optB88-vdW//rev-vdW-DF2 predicts that the reaction H2* + F* → HF* + H* on Ru(0001) (remark: not checked against measurements) has a reaction energy for separately adsorbed reactants and products of 0.11 eV.
r2SCAN+rVV10//rev-vdW-DF2 predicts that SiH2Cl(ads) → SiHCl(ads) + H(ads) on Si-terminated Mo5Si3(110) (remark: not checked against measurements) has a reaction energy for separately adsorbed reactants and products of -0.06 eV.
optB88-vdW//rev-vdW-DF2 gives Mo(CH2CHCH2)(CO)* dissociation into Mo(CH2CHCH2)* and CO* on Mo(111) (remark: this method puts whole depositions too far uphill) a reaction energy for separately adsorbed reactants and products of -0.11 eV.
rev-vdW-DF2 predicts that the reaction AlH(CH3)2Cl* → AlH(CH3)2* + Cl* on Al/Sc-terminated Al3Sc(111) (remark: this method puts whole depositions too far uphill) has a reaction energy for separately adsorbed reactants and products of -0.10 eV.
HSE06-D3(BJ)//r2SCAN+rVV10 with a CCSD(T) cluster correction predicts that the etch step (*Si)SiCl3 → *SiCl + SiCl2(g) (SiCl2 leaving; once the site has reacted with 2 HCl) on Si(111) covered by 1 ML Cl (one per top Si atom) (periodic surface cell, 1.15 nm² in area) (remark: not checked against measurements; includes the strain of a crowded layer) has an E_rxn to the adsorbed product state of 0.00 eV.
rev-vdW-DF2//r2SCAN+rVV10 gives the reaction Hf(NMe2)4 → Hf(NMe2)3* + NMe2* (with further changes of bonds; Hf(NMe2)4 = tetrakis(dimethylamido)hafnium) on hydroxyl-covered wurtzite ZnO(0001) (bridging OH coverage 5.6 nm⁻²) (1.08 nm² of surface per supercell) (remark: not checked against measurements; other bonds change too; the polar slab has an unscreened field) a reaction energy to the adsorbed products relative to the separated reactants (annealed surface) of -3.54 eV.
r2SCAN+rVV10 gives the reaction Mo(NtBu)2(NMe2)2 → Mo(NtBu)2(NMe2)* + NMe2* (Mo(NtBu)2(NMe2)2 = bis(tert-butylimido)bis(dimethylamido)molybdenum) at a full inhibitor layer of acetic acid (bound by AcOH → C2H3O2* + ½ H2; 5.6 per nm²) on bare TiN(100) (1.78 nm² cell) (remark: not checked against measurements; a surface atom is drawn up, over an unknown barrier; the inhibitors move aside, over an unknown barrier) an E(adsorbed products) − E(separated reactants) of 2.75 eV.
r2SCAN+rVV10//rev-vdW-DF2 predicts that the reaction IrO(EtCp)* → Ir(EtCp)* + O* on Ir(111) (remark: this method puts whole depositions too far uphill) has a reaction energy for separately adsorbed reactants and products of -0.34 eV.
r2SCAN on r2SCAN+rVV10 geometries predicts that the reaction Mg-O + H2O → Mg-OH + H-O of one molecule with one Mg-O bond in amorphous MgAl2O4 (at one 2.08 Å bond picked as typical, with the attacked Mg bonded to 5 O, and the leaving O to 1 Al and 3 Mg at angles of 89°, 109° and 128° to the bond) (remark: the same calculation in r2SCAN+rVV10 missed its lab check on reaction energies; a learned potential made the glass; other bonds change too; the search is unsure in glasses with a metal) has a ΔE_rxn (vs. free molecule + empty glass, negative = favourable) of 0.93 eV.
RPBE//rev-vdW-DF2 gives dissociation of adsorbed HN(CH3)2 into adsorbed N(CH3)2 and an adsorbed H atom on Al-terminated γ-TiAl(110) (remark: not checked against measurements) a reaction energy for separately adsorbed reactants and products of -0.08 eV.
optB88-vdW//rev-vdW-DF2 gives the reaction Hf(N(CH3)2)2(NH2)* + H* → Hf(N(CH3)2)(NH2)* + HN(CH3)2* on Hf/N-terminated HfN(100) (remark: this method puts whole depositions too far uphill; the program warned about an electronic state) a reaction energy for separately adsorbed reactants and products of 0.74 eV.
RPBE//rev-vdW-DF2 predicts that the surface reaction Ir(CH2CHCH2)3_ads → Ir(CH2CHCH2)2(CH2CHCH)_ads + H_ads on IrAl(110), Al/Ir termination (remark: this method puts whole depositions too far uphill) has a reaction energy for separately adsorbed reactants and products of -1.51 eV.
optB88-vdW//r2SCAN+rVV10 predicts that the reaction iPrOH → OiPr* + H* (by O-H scission; iPrOH = isopropanol) on bare W(110) (1.13 nm² cell) (remark: not checked against measurements) has a reaction energy to the adsorbed products relative to the separated reactants (annealed surface) of -2.57 eV.
rev-vdW-DF2 predicts that the reaction SiH2N(C(CH3)(NCH3))(CH3)* → Me-amd* + SiH2* on Sc/Si-terminated ScSi(010) (axes c < a < b) (Me-amd: N,N'-dimethylacetamidinate) (remark: not checked against measurements; the program warned about an electronic state) has a reaction energy for separately adsorbed reactants and products of -0.89 eV.
optB88-vdW//rev-vdW-DF2 predicts that the elementary step CH3Cl* + * → CH3* + Cl* on Co(0001) (remark: not checked against measurements) has a reaction energy for separately adsorbed reactants and products of -1.57 eV.
ωB97M-V//r2SCAN+rVV10 gives the reaction BH3(g) + H* → BH2* + H2(g) (exchange with a surface group; the two bonds swap partners) at a surface Ge atom next to Si on Si(001)-(2×1):H (slab model with a 2.36 nm² lateral cell) (remark: not checked against measurements) a reaction energy after desorption of the gaseous product, relative to the separated reactants of 0.04 eV.
optB88-vdW//rev-vdW-DF2 gives the reaction Co(cyclo[CCHCHCHCH])(CO)2* → Co(CO)2* + cyclo[CCHCHCHCH]* on Co/Si-terminated CoSi(100) (remark: this method puts whole depositions too far uphill) a reaction energy for separately adsorbed reactants and products of 0.13 eV.
r2SCAN+rVV10 predicts that the reaction OH* + CF3COOH → O2CCF3* + H2O (surface group's replacement) on m-ZrO2(-111) surface hydroxylated with 4.5 bridge-bonded OH per nm² (slab model with a 1.33 nm² lateral cell) (remark: not checked against measurements; the product isn't quite the equation's) has a reaction energy after desorption of the gaseous product, relative to the separated reactants of -0.95 eV, an energy of the adsorbed products relative to the separated reactants, before desorption of -1.97 eV and a desorption energy of the gas-phase product of 1.02 eV.
r2SCAN+rVV10 gives the reaction [C7H17NO2Si]H* + MoCl5 → [C7H17NO2Si]MoCl4* + HCl at a full inhibitor layer of (3-aminopropyl)triethoxysilane (bound by APTES + H* → SiC7H18NO2* + C2H6O; 1.4 per nm²), less one molecule per cell, on a-SiO2 slab with 4.1 surface OH per nm² (1.45 nm² of surface per supercell) (remark: not checked against measurements; one patch of a glass that a learned potential made; the slab has a lower form) an E(adsorbed products) − E(separated reactants) of -0.50 eV.
rev-vdW-DF2 gives scission of surface-bound RhH(PF3)2 into surface-bound RhH(PF3) and PF3 on the Al/Rh termination of RhAl(110) (remark: this method puts whole depositions too far uphill) a reaction energy for separately adsorbed reactants and products of -0.45 eV.
optB88-vdW//rev-vdW-DF2 predicts that the reaction SiHF2* → SiHF* + F* on Si-terminated C49-TiSi2(021) (axes a < c < b) (remark: not checked against measurements) has a reaction energy for separately adsorbed reactants and products of 0.16 eV.
HSE06-D3(BJ)//r2SCAN+rVV10 predicts that the reaction SiH2Cl* → SiH2* + Cl* (decomposition of an adsorbed fragment; the group's Cl moves to a surface Si atom that is two bonds from its site, and its Si atom bonds to a surface Si atom that is two bonds from its site) at the two atoms of one dimer (Si-SiH2Cl and Si-Cl) on otherwise uncovered Si(001)-2×1 surface, one C atom buried just below the reacting site (slab model with a 2.36 nm² lateral cell) (remark: not checked against measurements) has an E_rxn to the product, at the best site located of -1.11 eV.
RPBE//rev-vdW-DF2 gives SiH3CH3(ads) → SiH2CH3(ads) + H(ads) on Si-terminated NbSi2(10-12) (remark: not checked against measurements) a reaction energy for separately adsorbed reactants and products of -0.62 eV.
rev-vdW-DF2 gives H elimination from adsorbed cyclo[CH(CH2CH3)CH2CH2CH2CH2] to adsorbed cyclo[C(CH2CH3)CH2CH2CH2CH2] plus adsorbed H on the Al-terminated RuAl(100) surface (remark: not checked against measurements) a reaction energy for separately adsorbed reactants and products of 0.25 eV.